Simulation summary

Q: What does r2SCAN give for RhSn<sub>4</sub>Sr<sub>2</sub>Zn<sub>3</sub> in P-4m2?
A: The heat of formation is -0.42 eV per atom.

Q: What does r2SCAN give for NiRhW<sub>2</sub> in Pmm2?
A: The heat of formation is -0.02 eV per atom.

Q: What does r²SCAN+rVV10 give for As<sub>2</sub>CsLiSn in C2/m?
A: The heat of formation is -0.56 eV per atom.

Task: estimate the r²SCAN+U result for GdCrO3 in Pnma.
Answer: heat of formation -3.17 eV per atom

Q: What does r2SCAN give for As<sub>2</sub>BaCrCu in I-4m2?
A: The heat of formation is -0.72 eV per atom.

Task: estimate the r2SCAN result for NaCuPu2O8 in P-1.
Answer: heat of formation -2.11 eV per atom

Task: estimate the r²SCAN+rVV10 result for PaHSeBr in R3m.
Answer: heat of formation -1.33 eV per atom

Q: What does r2SCAN give for Ca3ZrNb2N6 in C2/m?
A: The heat of formation is -1.50 eV per atom.

Q: What does r2SCAN give for Ba4Mg3Ag2 in C2/m?
A: The heat of formation is -0.13 eV per atom.

Q: What does r2SCAN give for CoSb<sub>2</sub>Sc<sub>6</sub> in P-62m?
A: The heat of formation is -0.66 eV per atom.

Q: What does r2SCAN give for Al<sub>7</sub>Eu<sub>2</sub>Zn in P4mm?
A: The heat of formation is -0.36 eV per atom.

Q: What does r2SCAN give for Co<sub>5</sub>Hf<sub>4</sub>Sc in P4/mmm?
A: The heat of formation is -0.41 eV per atom.

Q: What does r²SCAN+rVV10 give for As<sub>2</sub>Cs<sub>3</sub>Na<sub>2</sub>Rb in P3m1?
A: The heat of formation is -0.49 eV per atom.

Task: estimate the r²SCAN+rVV10 result for Cl<sub>6</sub>MgRbSc in P-31c.
Answer: heat of formation -2.39 eV per atom

Q: What does r2SCAN give for CrKMnSe<sub>3</sub> in P2<sub>1</sub>/m?
A: The heat of formation is -1.07 eV per atom.

Q: What does r²SCAN+U give for CoFeMg<sub>30</sub>O<sub>32</sub> in P4/mmm?
A: The heat of formation is -2.94 eV per atom.